Computed values

| formula | system | functional | remark | ¹⁷O NMR quadrupolar coupling parameter C_Q [MHz] |
|---|---|---|---|---|
| InGaZnO4 (amorphous, low density, 4.75 g/cm³) | O atom (bonded to 2 In and 1 Ga; 3.12 Å from the defect) at an O vacancy holding one H (charge +1; as H on metal; the missing O was bonded to 2 In and 1 Ga; nearest metals Ga at 1.8 Å, In at 2.3 Å, In at 2.7 Å, Zn at 3.2 Å and In at 3.5 Å) | LAK on r2SCAN geometries | such values missed their lab check; a learned potential made the glass | 4.86 |